Simulation summary

When Ge3Sn (space group R3m) is calculated with SevenNet-l3i5 (machine-learned potential), the volume is 26.3 Å³/atom.